{"compound": "tetragonal BaCa₂InO₄F", "space_group": "No. 140", "method": "hybrid DFT (HSE06)", "E_f [eV atom⁻¹]": -2.71}
{"compound": "tetragonal Nb₅MoCu₄", "space_group": "No. 123", "method": "DFT (r2SCAN)", "E_f [eV atom⁻¹]": 0.11}
{"compound": "tetragonal Ba₂SnBi₅", "space_group": "No. 107", "method": "PET-OMat-S (machine-learned potential)", "E_f [eV atom⁻¹]": -0.42}
{"compound": "TaNi6Sb", "space_group": "P4/mmm", "method": "hybrid DFT (HSE06)", "E_f [eV atom⁻¹]": -0.22}
{"compound": "HfPt6Al", "space_group": "Amm2", "method": "hybrid DFT (HSE06)", "E_f [eV atom⁻¹]": -1.06}
{"compound": "orthorhombic Au₄AgGa", "space_group": "No. 65", "method": "MS-PBEl", "E_f [eV atom⁻¹]": -0.09}
{"compound": "cubic CrCo₃", "space_group": "No. 221", "method": "LAK", "remark": "doubtful: a missing or small moment may come from starting with too little spin, or none", "E_f [eV atom⁻¹]": 0.68}
{"compound": "rhombohedral Ag₃TiF₇", "space_group": "No. 160", "method": "PET-MAD-S 1.6 (machine-learned potential)", "E_f [eV atom⁻¹]": -2.32}